Calculated properties

| formula | symmetry | system | method | result |
|---|---|---|---|---|
| Ba$_2$GeBi$_5$ | #107 | neutral Ge monovacancy (V$_{\mathrm{Ge}}$), supercell size: 32 atoms, reference: pure elements | PBEsol | formation energy -0.10 eV |
| CuSc$_2$S | #63 | - | MS-B86bl | calculated energy band gap 0.00 eV |
| Cs$_2$TeO$_3$ | #143 | substitutional Sb on the Te site (Sb$_{\mathrm{Te}}$), substitution level 1/6 | DD-r²SCANH | calculated electronic gap between occupied and empty levels 3.790 eV; cell spin magnetic moment 1 Bohr magnetons; highest spin moment of any atom 0.224 Bohr magnetons |
| (11$\bar{2}$0) Ni$_2$LaMgAs$_2$ surface | #164 | d$_{slab}$ = 8.2 Å | EV93 | N(E) within ~0.2 eV of E$_F$ 0.648 states/eV per atom |
| AuMg$_7$ | #225 | substitutional Mn on the Mg site (Mn$_{\mathrm{Mg}}$) (next to 12 Mg), substitution level 1/56 | BEEF-vdW | degree of spin polarisation around E$_F$ -0.56 %; highest spin moment of any atom 3.416 Bohr magnetons |
| Zn2Ga | I4/mmm | In substituting for Ga, 1 in 9 | r²SCAN+SOC | substitution energy 0.23 eV |
| Al$_7$Cu$_5$Zr | #5 | - | r2SCAN | cell parameter a 9.929 Å; b lattice parameter 8.507 Å; lattice constant c 5.055 Å |
| WPt3 | Pmmn | (100) surface, 9.1 Å film | PBEsol | N(E) within ~0.2 eV of E$_F$ 0.781 states/eV per atom |